First-principles data

1. Mg interstitial in a-Ni50Zr50, initially placed in the largest voids and relaxed, averaged over sites: r²SCAN (remark: a learned potential made the glass) electrons lost by Mg at the lowest-barrier hop's transition state (Bader analysis) 1.37 e, Mg Bader volume in the transition state for the lowest-barrier migration hop 6.8 Å^3, magnetic moment of Mg at the saddle point of the lowest-barrier hop 0 μB, closest-atom distance from Mg at the transition state of the lowest-barrier diffusion hop 2.46 Å
2. cubic rocksalt (B1) ZnO with sodium and aluminum substituting 8.33% and 8.33% of the cations, respectively, zero pressure, one Zn40Na4Al4O48 SQS: r²SCAN (remark: the same calculation in r2SCAN+rVV10 missed its lab check) total energy relative to the wurtzite structure 111.7 meV per formula unit
3. aqueous conversion of [WF2(OH)3(H2O)]⁻ (octahedral, triplet) to [WOF2(OH)]⁻ (square planar, singlet), balanced with H2O(l): r2SCAN-D4/SMD//B3LYP-D4 with no outer waters (remark: not checked against measurements) standard Gibbs energy change (ΔG°, 25 °C) 21.4 kJ/mol
4. gaseous SiMe2(NC4H8), name: dimethyl(pyrrolidino)silicon: binary-encounter-Bethe (BEB) theory on G0W0 levels//ωB97X-D3(BJ) (remark: not checked against measurements) ionization rate constant K_iz for Maxwellian electrons at T_e = 2 eV 1.1e-15 m³/s, ionization rate constant K_iz for Maxwellian electrons at T_e = 3 eV 6.6e-15 m³/s, ionization rate constant K_iz for Maxwellian electrons at T_e = 5 eV 3.6e-14 m³/s, ionization rate constant K_iz for Maxwellian electrons at T_e = 10 eV 1.8e-13 m³/s
5. amorphous mixed oxide of indium, gallium and zinc in the atomic proportions 1:1:2, O atom (bonded to 1 Ga and 3 Zn; 2.98 Å from the defect) at an O vacancy (charge 0; the missing O was bonded to 1 Ga and 3 Zn; nearest metals Ga at 1.4 Å, Zn at 1.7 Å, Zn at 1.7 Å, Zn at 2.3 Å and Zn at 3.3 Å): HSE06 on r2SCAN geometries (remark: such values missed their lab check; a learned potential made the glass) C_Q(¹⁷O) -2.59 MHz
6. TiSi(210) slab with one P atom substituted at the Si site 0.7 Å below its Si/Ti-terminated surface, cell axes ordered b < c < a: r2SCAN+rVV10 on rescaled rev-vdW-DF2 geometries (remark: the same calculation in rev-vdW-DF2 missed its lab check on pure metals) energy change on replacing one silicon atom with phosphorus drawn from gaseous PH3 less 3/2 H2, the removed atom going to solid silicon -0.93 eV, seg. energy (ref. like site at depth 5.0 Å, negative favors this site) -0.23 eV
7. VN (P-6m2), Mn on N's site, rich limits set by the pure elements or spontaneous vacancies, ignoring other compounds: RPBE on r2SCAN geometries (remark: not checked against measurements) solution energy of Mn under V-rich conditions, relative to bulk Mn 4.42 eV, solution energy of Mn under N-rich conditions, relative to bulk Mn 6.36 eV
8. V_O near the a-SiO2/1L-MoS2 interface, 8.0 Å into the amorphous SiO2 from interface 1, total charge 0, reaction: Si-Si + H2O → Si-OH + H-Si: HSE06+D3(BJ) (remark: one path at one site in one model; may include a change elsewhere in the stack; not checked against measurements) forward barrier height 0.92 eV, reverse energy barrier 2.96 eV, energy of the final state relative to the initial state -2.04 eV
9. O_i near the SiO2/Si-strained Si0.75Ge0.25(001) interface, depth 0.1 Å in Si0.75Ge0.25 (interface 1), 2-fold Si coordination for q = 0, 2-fold for q = -2: r²SCAN (remark: one site in one model; its rebonding leaves an atom further out short of a bond; the same calculation in HSE06 missed its lab check) U_eff (q = -1) -2.58 eV
10. initially bare α-quartz SiO2(0001), closed by siloxane bridges, after replacing 2.8 O per nm² by S, A = 1.44 nm² per surface cell: r2SCAN+rVV10 energy of the highest occupied electronic state in the slab's upper half, with the vacuum level at zero -6.61 eV, lowest unoccupied eigenvalue of the upper half of the slab, aligned to the vacuum level -2.27 eV
11. amorphous GeSe network, reaction Ge-Se + HCl → Ge-Cl + H-Se of one molecule with one Ge-Se bond, representative scissile bond of 2.4 Å, attacked Ge center 4-fold coordinated by Se, departing Se 2-fold by Ge with a bond angle of 98°: PBE0-D3(BJ) on r2SCAN+rVV10 geometries (remark: a learned potential made the glass) calculated Γ-point band gap of the cell before the molecule is introduced 1.92 eV, calculated zone-center band gap of the supercell with the intact molecule next to the reaction site 2.01 eV, calculated E_g (supercell, Γ, product state) 1.78 eV
12. wurtzite AlN (P63mc, hexagonal), Ga–vacancy defect pair (GaAl–VAl), charge -1, spin 1, about C1 symmetry, nucleus: Al with 4 N at 1.86 to 1.89 Å, 1.89 Å from the atom with the most spin: DD-PBE0 on HSE06 geometries aluminum-27 nuclear quadrupole coupling eQV_zz/h 4.21 MHz, local spin population from Voronoi analysis 0.004 electrons
13. polar orthorhombic HfO2 (Pca21, orthorhombic), Al–Ta defect pair (AlHf–TaHf), charge +1, spin 1/2, about C1 symmetry, nucleus: O with 1 Al at 1.95 Å and 2 Hf at 2.33 to 2.46 Å, with the most spin: HSE (remark: the electron may be partly the host's own) ¹⁷O hyperfine coupling (A_xx + A_yy + A_zz)/3 -49.1 MHz, axial component of the ¹⁷O hyperfine tensor, (A∥ − A_iso)/2 -119 MHz, ¹⁷O nuclear quadrupole coupling e²Qq/h -12.8 MHz, electric field gradient asymmetry parameter 0.31, local spin population from Voronoi analysis 0.787 electrons, PAW-sphere s spin population of the atom 0.012 electrons
14. the reaction SiH3F* → SiH2F* + H* on Co/Si-terminated CoSi2(110): harmonic transition-state theory on RPBE//rev-vdW-DF2 (remark: it probably has a faster way to split; a reactant or product has no intact minimum) base-10 logarithm of the per-site reverse rate constant in s⁻¹ at 300 °C and unit coverages 2.9
15. bare Cu(111), C atom (in CH3Al; bonded to 3 H and Al) of the adsorbed product of the step AlMe2* → AlMe* + Me* (earlier: AlMe3 monomer dissociates at its bond to Me), coverage 1.14 per nm²: r2SCAN on r2SCAN+rVV10 geometries (remark: the product may have lower forms) initial-state Bader charge of C (no core hole) -0.75 e
16. lead zirconium titanium oxide (Pb2ZrTiO6) (R3m, rhombohedral), substitutional Ir impurity at the Pb site (IrPb), Wyckoff 3a site, 9-fold coordinated by O, mean neighbour distance 2.77 Å: r²SCAN minimum Ir–O interatomic distance in charge state +4 1.92 Å, magnitude of the Ir displacement from its lattice site for defect charge +4 0.53 Å, minimum Ir–O interatomic distance in charge state +2 1.90 Å, magnitude of the Ir displacement from its lattice site for defect charge +2 1.38 Å, minimum Ir–O interatomic distance in charge state +1 1.97 Å, magnitude of the Ir displacement from its lattice site for defect charge +1 1.36 Å
17. rearranged form of amorphous Si3N4 with NH2 and NH, one impact of a neutral 5 eV Cl atom, incident along the normal, on a line that passes 1.12 Å from N 4.2 Å below the top and 0.41 Å from Si 5.2 Å below the top, slab at 0 K: r2SCAN molecular dynamics (remark: an atom too slow to escape was removed all the same; one trajectory, not a mean; a learned potential made the glass) kinetic energy of all atoms neither sputtered nor reflected at the end of the run (375 fs) 1.22 eV, final potential energy gain after 375 fs 1.12 eV, heat carried away to the surrounding material via damping during the entire 375 fs simulation 2.88 eV
18. Ruddlesden-Popper Sr4Ti3O10 with 2 La for Sr and 2 Sc for Ti in 2 formula units, lowest arrangement found, stress-free, space group P1, the ideal Ruddlesden-Popper cell's axes a ≤ b: DFT-LDA (remark: not checked against measurements; the Ruddlesden-Popper cell can't hold tilts that may lower it) a 3.875 Å, lattice parameter b 3.881 Å, c-axis length 28.220 Å, volume per f.u. 212.19 Å^3, ⟨B–X–B⟩ angle (B = octahedral cation, X = bridging anion) 163.6 deg, largest absolute difference between a cell angle and 90° 0.3 deg
19. gaseous InEt2(hmds), name: (bis(trimethylsilyl)amido)diethylindium (INCA-1): binary-encounter-Bethe (BEB) theory on Hartree-Fock orbitals with an ωB97M-V threshold (remark: this method missed its lab check) peak electron-impact TICS 40.3 Å²
20. reaction Ru(Me-amd)(CO)2* → Ru(Me-amd)(CO)* + CO* on Al/Ru-terminated RuAl(110), Me-amd: N,N'-dimethylacetamidinate: optB88-vdW//rev-vdW-DF2 (remark: the same calculation in rev-vdW-DF2 missed its lab check; an earlier saddle may be higher) forward activation barrier from the adsorbed reactant 0.35 eV
21. amorphous mixed oxide of indium, gallium and zinc in the atomic proportions 2:3:1, O atom (bonded to 3 Ga; 2.48 Å from the defect) at an O vacancy holding one H (charge -1; as H on metal; the missing O was bonded to 2 In and 2 Ga; nearest metals In at 1.6 Å, In at 2.1 Å, Ga at 2.2 Å, Ga at 2.3 Å and Zn at 3.4 Å): HSE06 on r2SCAN geometries (remark: such values missed their lab check; a learned potential made the glass; metals trap two of the electrons, and in HSE06 such forms are almost never as stable as charge +1) C_Q(¹⁷O) 4.76 MHz
22. hafnium nitride (HfN) (Fm-3m, cubic), vacancy-assisted La migration, Hf-substitutional, in a pair with V_Hf, rich limits at Δμ_i = 0 or zero vacancy formation energy, whichever is reached first, without other compounds: PBEsol on r2SCAN geometries (remark: the same calculation in r2SCAN missed its lab check; diffusion in real samples may be far faster) E_a for diffusion, equilibrium c_v, Hf-rich 6.48 eV, E_a for diffusion, equilibrium c_v, N-rich 4.59 eV
23. interstitial Ge near the interface of HfO2/SiO2 on Si0.75Ge0.25(001) strained to Si, 2.3 Å into the amorphous SiO2 from interface 4, the lower (001) face of Si0.75Ge0.25 against SiO2, bonded to 3 O at charge +2, bonded to 1 H + 1 O + 1 Si at charge 0: HISS (remark: one site in one model; the defect moves or rebonds away from this site; the same calculation in HSE06 missed its lab check) U_eff (q = +1) -0.62 eV
24. clean Ru(0001), ordered monolayer of the phosphonic acid C12H27O3P (R-PO(OH)2 → RPO3H* + ½ H2, R = dodecyl), areal density 3.17 nm⁻², 1-molecule supercell: rev-vdW-DF2 (remark: this kind of calculation missed its lab check) monolayer height, measured from the uncoated surface's highest atom to the molecules' highest atom with H omitted 12.4 Å